DFT results

TlAuI2 (I-42m) | r2SCAN+rVV10 | formation energy: -0.4 eV per atom
Fr3MnO4 (P21/m) | r2SCAN+U | formation energy: -1.7 eV per atom
phenakite (Be2SiO4) | DFT-r2SCAN | formation energy: -3.0 eV per atom; vs experimental value: formation enthalpy = -2146 kJ/mol (trigonal, 298 K)
LiBiF6 (R-3) | DFT-r2SCAN | formation energy: -2.4 eV per atom
KBiF6 (P42/mcm) | DFT-PBE | formation energy: -2.2 eV per atom
LiLuTl (P63/mmc) | DFT-r2SCAN | formation energy: -0.3 eV per atom
CuTiF4 (P21/c) | r2SCAN+rVV10 | formation energy: -2.8 eV per atom
Na7Re2N7 (R3), no spin | DFT-r2SCAN | formation energy: -0.3 eV per atom
PdPtI4 (P-1) | optB86b-vdW | formation energy: -0.1 eV per atom
NaGaTe2 (I-42d) | HSEsol | formation energy: -0.7 eV per atom
Mg2TiNbSn2 (P-4m2) | DFT-r2SCAN | formation energy: -0.2 eV per atom
CuSeS (P213) | DFT-r2SCAN | formation energy: -0.1 eV per atom